First-principles data

Task: estimate the DFT-r2SCAN result for In on Si's site at the Frank partial of interstitial type in Si [Fd3̄m, cubic] (Burgers vector 1/3⟨111⟩, line along ⟨110⟩, fault plane (111), core structure: 5/7 ring, with every atom fourfold, one defect per 15.4 Å of line) (remark: this method missed its lab check).
Answer: defect–dislocation binding energy at EF = EV + 0.16 eV, positive for attraction 1.33 eV and defect–dislocation binding energy at EF = EV + 0.42 eV, positive for attraction 1.00 eV

Q: What does DFT-r2SCAN give for interstitial Cu at the Ga core of the 90° Shockley partial in GaAs [F4̄3m, cubic] (Burgers vector 1/6⟨112⟩, line along ⟨110⟩, glide plane (111), core structure: glide set, with the double-period reconstruction, one defect per 16.0 Å of line) (remark: this method missed its lab check in Si; includes the potential of a charged line, which depends on the cell)?
A: The defect–dislocation interaction energy at defect charge q = +1, with attraction counted as positive is 0.98 eV.

Task: estimate the HSE06 on r2SCAN geometries result for H on N's site at the perfect basal screw dislocation in GaN [P6₃mc, hexagonal] (Burgers vector 1/3⟨11-20⟩, line along ⟨11-20⟩, core structure: shuffle set, in the middle of a six-membered ring, one defect per 12.7 Å of line) (remark: the same calculation in r2SCAN missed its lab check in Si).
Answer: defect–dislocation binding energy at EF = EV + 0.16 eV, positive for attraction 1.77 eV and defect–dislocation binding energy at EF = EV + 2.98 eV, positive for attraction 2.78 eV

Q: What does r2SCAN on PBEsol geometries give for Ni on Mo's site at the 1/2⟨111⟩ screw dislocation in Mo [Im3̄m, cubic] (b = 1/2⟨111⟩, ξ ∥ ⟨111⟩, defect repeated periodically every 8.1 Å along the line) (remark: this method missed its lab check in other metals)?
A: The binding energy to the dislocation (positive = attractive) is 0.91 eV.

Q: What does HSE06 on r2SCAN geometries give for Al on Si's site at the C core of the Lomer edge dislocation in SiC [F4̄3m, cubic] (Burgers vector 1/2⟨110⟩, line along ⟨110⟩, glide plane (001), core structure: 5/7 ring, one defect per 12.3 Å of line) (remark: the same calculation in r2SCAN missed its lab check in Si; the crystal between the cell's cores is strongly sheared)?
A: The defect–dislocation interaction energy at defect charge q = -1, with attraction counted as positive is 1.22 eV.